Calculated properties

We ran AM05 on LaCuIn(10-10) [P-62m, #189] (19.3 Å film) and found that its DOS within ~0.2 eV of EF is 0.760 states/eV per atom.
We ran SG4 on V2ZnN [R-3m, #166] and found that its DOS within ~0.2 eV of EF is 0.617 states/eV per atom and its average electron speed at the Fermi level is 3.081 10⁵ m/s.
We ran PBEsol on a film, in (101) orientation, of Ti2Pd (about 12 Å thick, with Bi for the outermost Ti) and found that its DOS within ~0.2 eV of EF is 0.793 states/eV per atom.
We ran r2SCAN on the (10-10) surface of NbV2 [P63/mmc] (8.7 Å film) and found that its DOS within ~0.2 eV of EF is 1.128 states/eV per atom.